CH3CH2CH(ads) → CH3CH2C(ads) + H(ads) on the Rh(111) surface; rev-vdW-DF2 (remark: not checked against measurements); reaction energy (each species adsorbed separately) -0.76 eV
the reaction SiC(CH3)(NCH3)2* → Me-amd* + Si* on Ir(111), Me-amd: N,N'-dimethylacetamidinate; optB88-vdW//rev-vdW-DF2 (remark: not checked against measurements); reaction energy (each species adsorbed separately) -2.82 eV
a-SiO2 with a surface OH coverage of 4.1 per nm², reaction OH* + Hhfac → hfac* + H2O (Hhfac = hexafluoroacetylacetone (enol)), 1.45 nm² periodic slab model; rev-vdW-DF2//r²SCAN+rVV10 (remark: not checked against measurements; one patch of a glass that a learned potential made; the slab has a lower form); reaction energy (from the separated reactants to the adsorbed products) -0.21 eV; reaction energy (from the separated reactants to the separated products) 0.10 eV; desorption energy of the gaseous product 0.31 eV
the reaction HCl* + O* → OH* + Cl* on Si-terminated IrSi(011) (axes b < a < c); r²SCAN+rVV10//rev-vdW-DF2 (remark: not checked against measurements); reaction energy (each species adsorbed separately) -2.72 eV
bare (110) face of molybdenum, reaction C4H7O* + H2 → butanal + H* at a full inhibitor layer of butanal (bound by butanal → C4H7O* + ½ H2; 5.9 per nm²), 1.54 nm² periodic slab model; rev-vdW-DF2//r²SCAN+rVV10 (remark: r2SCAN+rVV10 missed its lab check on layers' densities and losses; the reference surface relaxed to a lower form); reaction energy (from the separated reactants to the adsorbed products) -0.73 eV; reaction energy (from the separated reactants to the separated products) 0.86 eV; desorption energy of the gaseous product 1.59 eV
a-ZrO2, reaction Zr-O + NH3 → Zr-NH2 + H-O of one molecule with one Zr-O bond, typical-bond average, N = 3; r²SCAN on r²SCAN+rVV10 geometries (remark: the same calculation in r2SCAN+rVV10 missed its lab check on reaction energies; a learned potential made the glass; the search is unsure in glasses with a metal; at some sites the attacked bond doesn't fully break; at some sites it includes a lasting rearrangement of the glass); reaction energy (from the free gas and the empty glass, negative if favourable) 2.12 eV
dissociation of adsorbed SiF2N(CH3)2 into adsorbed SiFN(CH3)2 and an adsorbed F atom on Si-terminated PtSi(011) (axes b < a < c); RPBE//rev-vdW-DF2 (remark: not checked against measurements); reaction energy (each species adsorbed separately) -0.08 eV
H-terminated Si0.5Ge0.5(100)-(2×1) (one H per dimer atom), reaction Si-H* + SiHCl3 → Si-Cl* + SiH2Cl2, 1.22 nm² periodic slab model; rev-vdW-DF2//r²SCAN+rVV10 (remark: not checked against measurements; one random arrangement of the alloy); reaction energy (from the separated reactants to the adsorbed products) -0.28 eV; reaction energy (from the separated reactants to the separated products) -0.04 eV; desorption energy of the gaseous product 0.24 eV
a-Si3N4, reaction Si-N + H2S → Si-SH + H-N of one molecule with one Si-N bond, one bond chosen as representative, 1.74 Å long, coordination 4 N at the attacked Si and 3 Si at the leaving N, angles to the bond at that N 109° and 130°; r²SCAN+rVV10 (remark: this method missed its lab check on reaction energies; a learned potential made the glass; other bonds change too; the attacked bond doesn't fully break); reaction energy (from the free gas and the empty glass, negative if favourable) 2.67 eV
clean TiN(100), reaction GaCl3 → GaCl2* + Cl*, 1.16 nm² periodic slab model; rev-vdW-DF2//r²SCAN+rVV10 (remark: not checked against measurements; other bonds change too); reaction energy (from the separated reactants to the adsorbed products) -3.26 eV
the reaction SiCH3* + H* → CH4* + Si* on Si-terminated TaSi2(10-12); optB88-vdW//rev-vdW-DF2 (remark: not checked against measurements); reaction energy (each species adsorbed separately) 0.30 eV
Si(001)-(2×1):H surface with SB steps of the rebonded type, bare only at the reaction site, reaction SiHCl(g) → SiHCl* (addition to dangling bonds; the Si atom bridges the two sites) at two neighbouring rebonded atoms at a step's foot (bare Si and bare Si), 4.73 nm² simulation cell; r²SCAN+rVV10 (remark: not checked against measurements); reaction energy (from the separated reactants to the product) -3.76 eV